Calculated properties

At the DFT-HSE06 level, the (11-20) surface of FeCo5Pd2 (space group P3m1) (6.4 Å film) (remark: doubtful: the cells may be in different spin or electronic states, so their differences needn't come from the stated change) shows a work function φ of 4.3 eV.